Simulation summary

K2Mg3SiP4 (space group C222) by a fit to the RPA's screening (on r²SCAN's bands) -> inverse screening length 1.15 Å⁻¹
Ga2TiBr6 (space group P63mc) by r²SCAN+D4 -> average volume per atom 30.5 Å³/atom
NbHS<sub>2</sub> (space group P6<sub>3</sub>/mmc) by PBE -> average volume per atom 17.9 Å³/atom
Os<sub>2</sub>Ru<sub>3</sub>Th<sub>2</sub>B<sub>4</sub> (space group Fmmm) by r2SCAN -> magnetization M 0.00 μ_B/atom